## Ca₁₆Cr₁₅VO₄₈ (P-1)
r2SCAN+U results
shear modulus: 107 GPa
Young's modulus: 270 GPa

## strontium nitrate(221) slab (Pa-3)
r²SCAN results
surface energy: 0.33 J/m2